First-principles data

[rev-vdW-DF2] the reaction Ti(N(CH3)2)Cl* → Ti(N(CH3)2)* + Cl* on Si/Ti-terminated C54-TiSi2(131) (axes a < b < c) (remark: this method missed its lab check; the saddle has no imaginary mode on a rigid slab): transition-state energy relative to the adsorbed reactant = 1.32 eV